Task: estimate the r²SCAN+D3(BJ) result for rhombohedral MgTl2Te4 (R-3m).
Answer: density of states within about 0.2 eV of the Fermi energy 0.140 states/eV per atom

Q: What does r2SCAN meta-GGA give for rhombohedral RuPt2Al4 (R-3m) (+1% uniaxial strain along [0001])?
A: The density of states within about 0.2 eV of the Fermi energy is 0.247 states/eV per atom, the total energy per atom referenced to zero strain is 1.106 meV/atom and the uniaxial tensile stress (negative in compression) is 2.355 GPa.